Calculations on SnSi3CGe3 (Pm) with PBEsol yield a near-Fermi-level density of states (DOS, window half-width ≈ 0.4 eV) of 0.165 states/eV per atom, an isotropic shear modulus μ (Hill approximation) of 44.70 GPa, a Hill Young's modulus EH of 113.2 GPa, a maximum phonon frequency at Γ (simulation cell) of 609.6 cm^-1, a ν (Hill average) of 0.266 and a Vickers hardness HV from an empirical formula of 6.750 GPa. Calculations on KMgCuS2 (P2/c) (+4.5% shear strain between [001] and [010]) with HSE06 yield a computed minimum vertical band gap of 3.664 eV. Calculations on fergusonite LaNbO4 (C2/c, monoclinic) (-0.8% axial strain in the [001] direction) with r2SCAN yield a maximum first-shell bond length around niobium of 1.912 Å and a mean lateral strain ε_lat of 0.199 %. Calculations on ZrFePt2 (C2/m) with HISS yield a near-Fermi-level density of states (DOS, window half-width ≈ 0.4 eV) of 0.351 states/eV per atom, a spin polarization around the Fermi energy of 4.89 % and a largest atomic spin magnetic moment of 3.314 μ_B.